First-principles data

Within DFT-LDA, the (11-20) surface of CdHgTe2 (space group R3m) (7.1 Å film) is found to have an electron affinity of 3.80 eV. A sheet of triclinic ClRe<sub>3</sub>Se<sub>4</sub> (space group P-1) (1 monolayer) was studied in r2SCAN+rVV10, where its electron affinity equals 5.29 eV. the (0 1 0) orthorhombic AlBN<sub>2</sub> surface (space group Pmc2<sub>1</sub>) (d<sub>slab</sub> = 20.1 Å) was studied in GGA-PBE, where its electron affinity equals 3.24 eV. A sheet of tetragonal O<sub>2</sub>PbSn (space group P4/nmm) (number of layers: 3) was studied in PBE+D3(BJ) (remark: doubtful), where its electron affinity equals 2.49 eV. Within GGA-PBEsol, a sheet of P<sub>2</sub>SiSn (remark: doubtful) is found to have an electron affinity of 4.36 eV. the (10-11) hexagonal N<sub>3</sub>Ta<sub>2</sub>V surface (space group P-62m) (d<sub>slab</sub> = 4.8 Å) was studied in r²SCAN, where its electron affinity equals 3.86 eV. Within HSE06@PBE, a sheet of Se<sub>3</sub>Y<sub>2</sub> is found to have an electron affinity of 4.13 eV. Within GGA-PBE, a sheet of WO2Br2 (space group Pmma) (1 layer) is found to have an electron affinity of 6.06 eV. A sheet of monoclinic S<sub>3</sub>SeW<sub>2</sub> (space group C2/m) (1 monolayer) was studied in PBE0@PBE (remark: doubtful), where its electron affinity equals 2.85 eV. Within rVV10, a sheet of rhombohedral CdSSeSn (space group R3m) (number of layers: 2) (remark: doubtful) is found to have an electron affinity of 4.58 eV. Within GGA-PBEsol, the (11-20) WZ AlAs surface (d<sub>slab</sub> = 10.1 Å) is found to have an electron affinity of 3.96 eV. In the lab, AlAs (zincblende, F-43m) shows an electron affinity of 3.51 eV (298 K). A sheet of FIPb (biaxially strained in-plane by +1.5%) was studied in DFT-LDA, where its electron affinity equals 4.64 eV. the (0 1 0) orthorhombic GeSi surface (space group Ama2) (11.1 Å layer with hydrogen surface passivation) was studied in GGA-PBEsol, where its electron affinity equals 3.73 eV. the (0 1 0) monoclinic BrCl<sub>3</sub>Li<sub>4</sub> surface (space group C2/m) (d<sub>slab</sub> = 5.5 Å) was studied in GGA-PBEsol, where its electron affinity equals 1.80 eV. Within GGA-PBE, the (11-20) surface of Pb4GeSeTe4 (space group R3m) (8.8 Å film) is found to have an electron affinity of 3.90 eV. Within GGA-PBE, a sheet of AlGaSSe (remark: doubtful) is found to have an electron affinity of 3.39 eV.